Computed values

Within PET-OMat-S (machine-learned potential), the iridium boride IrB$_{2}$ (Pmmn) is found to have a modulus of rigidity (Hill average) of 66.53 GPa, a VRH-averaged elastic modulus E of 184.2 GPa, a Poisson's ratio ν$_{H}$ in the Hill approximation of 0.384, a speed of sound (longitudinal, polycrystalline) of 5.340 km/s, a transverse acoustic velocity v$_{T}$ in polycrystalline form of 2.316 km/s and an elastic Debye temperature θ$_{D}$ of 367.2 K.

Within MACE-MPA-0 (machine-learned potential), Nb2Ni3Si4 (P-3m1) is found to have a modulus of rigidity (Hill average) of 45.94 GPa, a VRH-averaged elastic modulus E of 126.4 GPa, a C$_{11}$ of 217.9 GPa, a C$_{12}$ of 114.6 GPa, a C$_{13}$ of 149.8 GPa and a C$_{33}$ of 291.8 GPa.

Within EAM (force field), intermetallic Ti$_{2}$Fe$_{7}$ (Fmmm) is found to have a modulus of rigidity (Hill average) of 68.38 GPa, a VRH-averaged elastic modulus E of 180.5 GPa, a Poisson's ratio ν$_{H}$ in the Hill approximation of 0.320, a speed of sound (longitudinal, polycrystalline) of 6.086 km/s, a transverse acoustic velocity v$_{T}$ in polycrystalline form of 3.133 km/s and an elastic Debye temperature θ$_{D}$ of 445.5 K.

Within MACE-MPA-0 (machine-learned potential), CrGaF6 (P-3) is found to have a modulus of rigidity (Hill average) of 46.86 GPa, a VRH-averaged elastic modulus E of 98.75 GPa, a largest normal-mode wavenumber at the simulation cell's Brillouin-zone center of 630.5 1/cm, an energy relative to the R$\bar{3}$ ordering of 1.283 meV per atom, a Poisson's ratio ν$_{H}$ in the Hill approximation of 0.054 and a speed of sound (longitudinal, polycrystalline) of 5.101 km/s.

Within MACE-MPA-0 (machine-learned potential), AlGaB4 (Immm) is found to have a modulus of rigidity (Hill average) of 46.78 GPa, a VRH-averaged elastic modulus E of 131.8 GPa, a Poisson's ratio ν$_{H}$ in the Hill approximation of 0.409, a speed of sound (longitudinal, polycrystalline) of 8.427 km/s, a transverse acoustic velocity v$_{T}$ in polycrystalline form of 3.304 km/s and an elastic Debye temperature θ$_{D}$ of 535.3 K.

Within PET-OMAD-S (machine-learned potential), B$_{5}$PN$_{2}$Sb$_{2}$ (I$\bar{4}$m2) is found to have a modulus of rigidity (Hill average) of 48.15 GPa, a VRH-averaged elastic modulus E of 132.3 GPa, a C$_{11}$ of 302.4 GPa, a C$_{12}$ of 112.9 GPa, a C$_{13}$ of 100.5 GPa and a C$_{33}$ of 341.1 GPa.

Within PET-OMAD-S (machine-learned potential), intermetallic SrLaCu$_{2}$In$_{12}$ (I4/mmm) is found to have a modulus of rigidity (Hill average) of 13.11 GPa, a VRH-averaged elastic modulus E of 36.13 GPa, a C$_{11}$ of 71.23 GPa, a C$_{12}$ of 31.81 GPa, a C$_{13}$ of 43.28 GPa and a C$_{33}$ of 64.50 GPa.

Within PET-OMat-S (machine-learned potential), Ti4CrNi3 (P4/mmm) is found to have a modulus of rigidity (Hill average) of 32.32 GPa, a VRH-averaged elastic modulus E of 90.43 GPa, a C$_{11}$ of 181.0 GPa, a C$_{12}$ of 131.4 GPa, a C$_{13}$ of 138.1 GPa and a C$_{33}$ of 167.2 GPa.

the magnesium beryllium manganese telluride MgBeMn$_{2}$Te$_{4}$ (R3m) was studied in HSE (remark: not the ground state), where its modulus of rigidity (Hill average) equals 15.18 GPa, its VRH-averaged elastic modulus E equals 40.66 GPa, its C$_{11}$ equals 62.12 GPa, its C$_{12}$ equals 29.38 GPa, its C$_{13}$ equals 29.49 GPa and its C$_{33}$ equals 81.79 GPa.

Within PET-OMat-S (machine-learned potential), intermetallic V$_{3}$Cr$_{3}$RhGa (R3) is found to have a modulus of rigidity (Hill average) of 100.0 GPa, a VRH-averaged elastic modulus E of 256.0 GPa, a C$_{11}$ of 322.3 GPa, a C$_{12}$ of 126.4 GPa, a C$_{13}$ of 133.1 GPa and a C$_{33}$ of 312.8 GPa.

Within SevenNet-0 (machine-learned potential), Si$_{2}$Ge$_{3}$C (Cm) (remark: doubtful: it relaxed to a cell whose proportions differ from the given one's by over 8%) is found to have a modulus of rigidity (Hill average) of 30.22 GPa, a VRH-averaged elastic modulus E of 81.35 GPa, a Poisson's ratio ν$_{H}$ in the Hill approximation of 0.346, a theoretical Vickers hardness (H$_{v}$, empirical model) of 4.563 GPa, a speed of sound (longitudinal, polycrystalline) of 5.281 km/s and a transverse acoustic velocity v$_{T}$ in polycrystalline form of 2.561 km/s.

intermetallic Fe$_{4}$Co$_{2}$PtNi$_{3}$ (Amm2) was studied in PET-OMat-S (machine-learned potential), where its modulus of rigidity (Hill average) equals 76.09 GPa, its VRH-averaged elastic modulus E equals 196.2 GPa, its Poisson's ratio ν$_{H}$ in the Hill approximation equals 0.289, its speed of sound (longitudinal, polycrystalline) equals 5.034 km/s, its transverse acoustic velocity v$_{T}$ in polycrystalline form equals 2.742 km/s and its elastic Debye temperature θ$_{D}$ equals 401.2 K.

Mg$_{2}$Cd$_{2}$S$_{2}$TeSe (P4/mmm) was studied in PET-MAD-S 1.6 (machine-learned potential), where its modulus of rigidity (Hill average) equals 35.19 GPa, its VRH-averaged elastic modulus E equals 89.80 GPa, its C$_{11}$ equals 119.0 GPa, its C$_{12}$ equals 43.04 GPa, its C$_{13}$ equals 40.98 GPa and its C$_{33}$ equals 112.9 GPa.

NbMnAs (P-62m) was studied in GGA-PBEsol (remark: not the ground state; doubtful: the cell's symmetry or starting geometry may have kept it from a lower structure), where its modulus of rigidity (Hill average) equals 91.57 GPa, its VRH-averaged elastic modulus E equals 239.9 GPa, its C$_{11}$ equals 308.7 GPa, its C$_{12}$ equals 138.5 GPa, its C$_{13}$ equals 176.1 GPa and its C$_{33}$ equals 294.7 GPa.

Within r²SCAN, Ba2BiBr (R-3m) is found to have a modulus of rigidity (Hill average) of 12.39 GPa, a VRH-averaged elastic modulus E of 31.08 GPa, a C$_{11}$ of 42.94 GPa, a C$_{12}$ of 14.69 GPa and a C$_{13}$ of 14.94 GPa.

Within GGA-PBEsol, the strontium lutetium indium telluride Sr$_{2}$LuInTe$_{4}$ (P2/m) (constrained to the Sr$_{2}$LaInTe$_{4}$ lattice) is found to have a modulus of rigidity (Hill average) of 19.18 GPa, a VRH-averaged elastic modulus E of 47.11 GPa, a Poisson's ratio ν$_{H}$ in the Hill approximation of 0.228, a speed of sound (longitudinal, polycrystalline) of 3.087 km/s, a transverse acoustic velocity v$_{T}$ in polycrystalline form of 1.833 km/s and an elastic Debye temperature θ$_{D}$ of 183.9 K.

Sb$_{9}$Se$_{4}$S$_{2}$ (P$\bar{1}$) was studied in PET-OMAD-S (machine-learned potential), where its modulus of rigidity (Hill average) equals 20.35 GPa, its VRH-averaged elastic modulus E equals 53.66 GPa, its Poisson's ratio ν$_{H}$ in the Hill approximation equals 0.319, its speed of sound (longitudinal, polycrystalline) equals 3.504 km/s, its transverse acoustic velocity v$_{T}$ in polycrystalline form equals 1.808 km/s and its elastic Debye temperature θ$_{D}$ equals 202.8 K.

the cesium rubidium rhenium oxide CsRbReO$_{4}$ (I$\bar{4}$) was studied in r²SCAN, where its modulus of rigidity (Hill average) equals 1.78 GPa, its VRH-averaged elastic modulus E equals 5.14 GPa, its C$_{11}$ equals 27.80 GPa, its C$_{12}$ equals 15.02 GPa, its C$_{13}$ equals 12.03 GPa and its C$_{33}$ equals 14.49 GPa.

Within GGA-PBEsol, Pb4GeS2Se3 (R-3m) is found to have a modulus of rigidity (Hill average) of 33.95 GPa, a VRH-averaged elastic modulus E of 85.24 GPa, a C$_{11}$ of 100.0 GPa, a C$_{12}$ of 27.73 GPa, a C$_{13}$ of 44.94 GPa and a C$_{33}$ of 87.41 GPa.

PbMg$_{2}$Se$_{2}$Te (P3m1) was studied in PET-OMAD-S (machine-learned potential), where its modulus of rigidity (Hill average) equals 28.37 GPa, its VRH-averaged elastic modulus E equals 72.25 GPa, its C$_{11}$ equals 85.48 GPa, its C$_{12}$ equals 33.89 GPa, its C$_{13}$ equals 37.59 GPa and its C$_{33}$ equals 89.02 GPa.

Within Stillinger-Weber (force field), Hg4Se3Te (R3m) is found to have a modulus of rigidity (Hill average) of 16.81 GPa, a VRH-averaged elastic modulus E of 45.18 GPa, a C$_{11}$ of 71.36 GPa, a C$_{12}$ of 36.76 GPa, a C$_{13}$ of 34.94 GPa and a C$_{33}$ of 77.05 GPa.

Within MACE-MPA-0 (machine-learned potential), SrLi4Ge3 (P4/mmm) is found to have a modulus of rigidity (Hill average) of 15.52 GPa, a VRH-averaged elastic modulus E of 38.36 GPa, a C$_{11}$ of 46.14 GPa, a C$_{12}$ of 19.03 GPa, a C$_{13}$ of 14.62 GPa and a C$_{33}$ of 33.22 GPa.

SrNiBr6 (R-3) was studied in GGA-PBEsol, where its modulus of rigidity (Hill average) equals 5.09 GPa, its VRH-averaged elastic modulus E equals 14.45 GPa, its C$_{11}$ equals 41.40 GPa, its C$_{12}$ equals 24.74 GPa and its C$_{13}$ equals 23.19 GPa.

the barium magnesium fluoride BaMgF$_{4}$ (Cmcm) was studied in GGA-PBEsol, where its modulus of rigidity (Hill average) equals 32.08 GPa, its VRH-averaged elastic modulus E equals 80.47 GPa, its Poisson's ratio ν$_{H}$ in the Hill approximation equals 0.254, its speed of sound (longitudinal, polycrystalline) equals 4.588 km/s and its transverse acoustic velocity v$_{T}$ in polycrystalline form equals 2.633 km/s. In experiments on BaMgF4 (orthorhombic, Cmc21), the shear modulus is 33.18 GPa (293 K, Hill average of measured single-crystal constants, ultrasonic pulse), the Poisson's ratio is 0.269 (293 K, Hill average of single-crystal constants, ultrasonic pulse), the longitudinal speed of sound is 4.807 km/s (293 K, Hill average of single-crystal constants, ultrasonic pulse) and the transverse speed of sound is 2.704 km/s (293 K, Hill average of measured single-crystal constants, ultrasonic pulse).